Compound & Case & Method & Remark & Result \\
\hline
an O vacancy with added S near the interface of HfO2 on Si(001) & 0.3 Å into the amorphous HfO2 from interface 1, the upper (001) face of Si against HfO2 & HISS & one site in one model; the defect moves or rebonds away from this site; a nearby site is lower; not checked against measurements & energy released on binding a free S atom, with the defect in charge state 0 both before and after 4.59 eV; E$_b$ vs. free S atom (E$_F$ = E$_C$ of Si, positive if bound) 4.59 eV \\
V_O–S complex near the a-ZrO$_2$/a-Al$_2$O$_3$ interface & within non-crystalline Al$_2$O$_3$, 0.1 Å from interface no. 1 & HISS & one site in one model; includes a wider rearrangement of the stack; a lower structure may be missing; not checked against measurements & energy released on binding a free S atom, with the defect in charge state +2 both before and after 1.20 eV; E$_b$(S) at E$_F$ = midgap of a-ZrO$_2$ (vs. free S atom, E$_b$ > 0 means bound) 1.66 eV \\
V_O–S complex near the interface of Al$_2$O$_3$ with As-terminated In$_{0.5}$Ga$_{0.5}$As(001) & a-Al$_2$O$_3$ region, 1.0 Å from interface 1 (top face of As-terminated In$_{0.5}$Ga$_{0.5}$As(001) facing Al$_2$O$_3$) & HISS & one site in one model; includes a wider rearrangement of the stack; not checked against measurements & energy released on binding a free S atom, with the defect in charge state 0 both before and after 4.12 eV; E$_{bind}$(S) (relative to the isolated atom, ε$_F$ at the VBM of In$_{0.5}$Ga$_{0.5}$As, positive if exothermic) 4.12 eV; BE w.r.t. free S atom (positive = bound, midgap E$_F$ in In$_{0.5}$Ga$_{0.5}$As) 4.12 eV; binding energy relative to an isolated S atom with the Fermi level at the conduction band minimum of In$_{0.5}$Ga$_{0.5}$As (positive = bound) 4.12 eV \\
V_O–S complex near the a-HfO$_2$/a-In$_2$O$_3$ interface & within non-crystalline In$_2$O$_3$, 6.5 Å from interface no. 1 & DFT-HSE06 & one site in one model; not checked against measurements & energy released on binding a free S atom, with the defect in charge state +1 both before and after 3.07 eV; energy released on binding a free S atom, with the defect in charge state 0 both before and after 4.70 eV \\